Simulation summary

Q: What does r2SCAN+rVV10 give for Ba<sub>2</sub>SnTeS<sub>5</sub> (Cmc2<sub>1</sub>, #36)?
A: The tellurium 5s band centre (filled states only, Fermi level at zero) is -11.91 eV, the Te 5p orbital occupancy per atom is 3.5, the S 3p orbital occupancy per atom is 4.9 and the sulfur 3p band centre (filled states only, Fermi level at zero) is -2.96 eV.

Task: estimate the r2SCAN + SOC result for ClO<sub>2</sub>F (Cc, #9).
Answer: valence-band spin splitting Δ<sub>v</sub> 0.00 meV and spin splitting of the conduction band 0.00 meV

Q: What does r2SCAN+rVV10 give for SrBi<sub>3</sub> (C2/m, #12)?
A: The L* (CIELAB colour) is 81, the a* coordinate in CIELAB color space is 0.00, the CIE b* is 0.00 and the chroma in the CIE L*a*b* colour space is 0.00.

Task: estimate the r2SCAN result for Mn<sub>2</sub>RhPt (P4/mmm, #123).
Answer: Mn–Pt nearest-neighbor distance 2.69 Å and Mn–Rh nearest-neighbor distance 2.69 Å

Task: estimate the r2SCAN result for Hf<sub>2</sub>Nb<sub>3</sub>P<sub>2</sub> (C2/m, #12).
Answer: elastic constant C<sub>46</sub> 14.2 GPa

Q: What does r2SCAN give for NdCr<sub>2</sub>B<sub>6</sub> (Immm, #71)?
A: The B–B nearest-neighbor distance is 1.76 Å, the Cr–B nearest-neighbor distance is 2.14 Å and the Nd–B nearest-neighbor distance is 2.85 Å.

Q: What does r2SCAN+rVV10 shifted to the HSE06 gap give for C<sub>2</sub>H<sub>4</sub>N<sub>6</sub>O<sub>2</sub> (C2/c, #15)?
A: The refractive index n (λ → ∞) is 1.88, the ion-clamped dielectric constant is 3.52, the n(589 nm) is 2.02, the Δn (long-wavelength limit) is 0.318, the optical anisotropy Δn (589 nm) is 0.426 and the V<sub>d</sub> is 5.1.

Task: estimate the r2SCAN result for PtRhO<sub>4</sub> (P2/m, #10).
Answer: absolute local spin moment on Rh including SOC 0.37 μB and net spin magnetic moment including spin–orbit interaction 0.97 μB per formula unit

Q: What does r2SCAN+U give for Li<sub>2</sub>PbNiO<sub>4</sub> (Imma, #74)?
A: The O 2p orbital occupancy per atom is 5.1 and the band center ε_2p − E<sub>VBM</sub> of occupied O states is -2.62 eV.

Q: What does r2SCAN give for Mn<sub>2</sub>Zn (I4/mmm, #139)?
A: The ρλ along the worst axis is 21.6 ×10⁻¹⁶ Ω m².

Task: estimate the r2SCAN result for PbMgOsO<sub>6</sub> (P312, #149).
Answer: Pb 6s orbital occupancy per atom 1.7, lead 6s band centre (filled states only, Fermi level at zero) -5.99 eV, Pb 6p orbital occupancy per atom 0.8, lead 6p band centre (filled states only, Fermi level at zero) -4.43 eV, Os 5d orbital occupancy per atom 4.7 and osmium 5d band centre (filled states only, Fermi level at zero) -6.67 eV

Q: What does r2SCAN+rVV10 shifted to the HSE06 gap give for C<sub>8</sub>H<sub>14</sub>N<sub>4</sub>OS (P-1, #2)?
A: The refractive index n (λ → ∞) is 1.74, the ion-clamped dielectric constant is 3.01, the n(589 nm) is 1.78, the Δn (long-wavelength limit) is 0.343, the optical anisotropy Δn (589 nm) is 0.400 and the V<sub>d</sub> is 23.